First-principles data

monoclinic Co2Ti3Si4 (C2/m, No. 12) by DFT (r2SCAN) -> enthalpy of formation -0.66 eV atom⁻¹